Calculated properties

Within GGA-PBEsol, the band of the O-H stretch of OH bonded to Hf (the higher in wavenumber of 2 such; one mode per cell) at the reacting site before the step O-HfCl(OH)2* + H2O → O-Hf(OH)3* + HCl (earlier: HfCl4 binds at O-H and loses Cl as HCl, then H2O replaces the grafted group's Cl with OH, releasing HCl (twice)) on α-cristobalite SiO2(101) surface with 4.9 single silanol groups per nm² (1.6 nm² cell) (remark: not checked against measurements; rough, from few k-points) is found to have an IR intensity per cell summed over both in-plane directions of 160 km/mol.
The band of the wag of NH2 bonded to Hf and Si (mixed with the skeletal bend at Si bonded to four N; the lower in wavenumber of 2 such; one mode per cell) at the reacting site after the step N-HfCl(NH2)2* + NH3 → N-Hf(NH2)3* + HCl (earlier: HfCl4 binds at N-H and loses Cl as HCl, then NH3 replaces the grafted group's Cl with NH2, releasing HCl (twice)) on β-Si3N4(0001) with 6.0 NH2 and 6.0 NH per nm² (1.5 nm² cell) was studied in r2SCAN+rVV10 (remark: not checked against measurements; the product may have lower forms; less sure, as it couples to atoms that were held), where its surface-normal component of the infrared intensity per cell equals 0.0 km/mol.
The band of the bend of CH bonded to two C and Hf (mixed with the C-C stretch of CH bonded to two C and Hf; the 4th highest in wavenumber of 6 such; 4 modes per cell) at the reacting site after the step O-H* + HfCp2Cl2 → O-Hf(C5H5)2Cl* + HCl on hydroxylated monoclinic HfO2(-111) with terminal and bridging OH densities of 2.3 and 2.3 nm⁻² respectively (1.3 nm² cell) was studied in rev-vdW-DF2 (remark: not checked against measurements; the product may have lower forms), where its surface-normal component of the infrared intensity per cell equals 12 km/mol.
Within r2SCAN+rVV10, the band of the Si-H stretch of SiH bonded to three Si (one mode per cell) at the reacting site after the step SiH2Cl2(g) → SiHCl2* + H* (at the two atoms of one dimer (bare Si and bare Si)) on Si(001)-2×1 surface without adsorbates (2.4 nm² cell) (remark: not checked against measurements; the product may have lower forms) is found to have a surface-normal component of the infrared intensity per cell of 8.5 km/mol.
The band of the bend of CH bonded to two C and Co (mixed with the C-C stretch of CH bonded to two C and Co; the highest in wavenumber of 6 such; 2 modes per cell) at the reacting site after the step CoCp(CO)2 → Co(C5H5)(CO)* + CO* on bare ruthenium (0001) substrate (1.0 nm² cell) was studied in GGA-PBEsol (remark: not checked against measurements; the product may have lower forms), where its surface-normal component of the infrared intensity per cell equals 0.3 km/mol.